Calculated properties

| compound | space group | theory | average volume per atom [A^3/atom] |
|---|---|---|---|
| rhombohedral ZnRhO₃ | R3̄ | r²SCAN | 10.5 |
| tetragonal Dy₂CF₂ | P4/nmm | r2SCAN+rVV10 | 13.7 |
| triclinic FeSi₁₅H₁₄ | P1 | r²SCAN | 13.3 |
| monoclinic Ti₈O₂N₃ | C2/m | r²SCAN | 11.4 |
| Ca3HfZrO7 | P21 | r²SCAN | 13.4 |
| KScTe2 | R-3m | r2SCAN+rVV10 | 31.9 |
| orthorhombic SmIrSe₃ | Pnma | r²SCAN | 21.5 |
| orthorhombic Rb₂CuI₃ | Pnma | r²SCAN | 40.2 |
| rhombohedral Ti₁₆Ge₅N₁₂ | R3m | r²SCAN | 11.3 |
| triclinic DyMoO₄Br | P1̄ | r2SCAN+rVV10 | 17.1 |
| monoclinic BiSc₃S₆ | P2₁/m | r²SCAN | 21.0 |
| monoclinic Ag₂HgGeS₄ | Pc | HSE06 | 23.4 |
| Pb7Al16CrSe16S16 | P2 | HSEsol | 23.9 |
| cubic Fe₇Co₈Al | Pm3̄m | r²SCAN | 11.4 |
| rhombohedral HfNb₉C₂P₇SBr | R3m | r2SCAN+D4 | 15.8 |
| Rb2MgZn2Si2H10 | C2/m | r²SCAN | 16.2 |